Measurements on BiVO4 (I41/amd) find a density of 6.25 g/cm³ (dreyerite, X-ray). Measurements on BiVO4 (C2/c) find a bulk modulus of 150 GPa. Calculations on tetragonal zircon BVO with r²SCAN yield a shear elastic modulus of 37.9 GPa, a Young's modulus of 103 GPa, a Poisson ratio (ν) of 0.36, a theoretical density of 6.26 g/cm^3, a bulk modulus of 121 GPa and a universal elastic anisotropy index of 3.9.
With r2SCAN+rVV10, we obtain for C15H17ClN2O in P-1 an energy above the convex hull of 143 meV/atom, a cohesive energy Ec of 4.87 eV per atom and a theoretical density of 1.42 g/cm^3.
Calculations on Fe6CoGe in R-3m with r²SCAN yield a nearest-neighbour Fe–Co distance of 2.42 Å, a shortest Fe–Fe bond length of 2.45 Å and a nearest-neighbour Fe–Ge distance of 2.51 Å.
Calculations on RbV(SO4)2 in R-3 with r2SCAN+U yield a mean atomic volume of 14.0 Å3/atom.
With r²SCAN, we obtain for Al2Np2O5 in P4/mmm an energy above the convex hull of 109 meV/atom, a cohesive energy Ec of 6.45 eV per atom, a theoretical density of 9.78 g/cm^3 and an E_form (SOC) of -3.046 eV per atom.
Calculations on Ni2Rh6Pt in C2/m with r²SCAN yield a plasma frequency ωp of 5.62 eV, a vF,rms of 3.59 ×10⁵ m/s, an interconnect figure of merit ρλ of 6.26 ×10⁻¹⁶ Ω m², a min. plasma freq. of 4.76 eV, an ωp,max of 6.85 eV and a ρ × λ (best axis) of 4.42 ×10⁻¹⁶ Ω m².
With r2SCAN+rVV10, we obtain for Tl2ScPaTe4 in P2/m a plasma frequency ωp of 0.92 eV, a vF,rms of 1.84 ×10⁵ m/s, an interconnect figure of merit ρλ of 112 ×10⁻¹⁶ Ω m², a min. plasma freq. of 0.36 eV, an ωp,max of 1.27 eV and a ρ × λ (best axis) of 63.0 ×10⁻¹⁶ Ω m².
Calculations on SrCoRuSi2 in I-4m2 with r²SCAN yield a Sr 4d projected DOS at the Fermi level (states/eV per Sr atom) of 0.34, a Co 3d projected DOS at the Fermi level (states/eV per Co atom) of 0.54, a Ru 4d projected DOS at the Fermi level (states/eV per Ru atom) of 0.54 and a Si 3p projected DOS at the Fermi level (states/eV per Si atom) of 0.27.